First-principles data

With r²SCAN+rVV10, we obtain for wurtzite ZnO with Mg on 33.3% of the cation sites ((0001) film at -2% biaxial strain, one quasi-random Zn32Mg16O48 cell) (remark: not checked against measurements) a static dielectric tensor component ε11 = ε22 at constant strain (3 ∥ c) of 7.06 and a static k value along c at fixed strain of 7.74.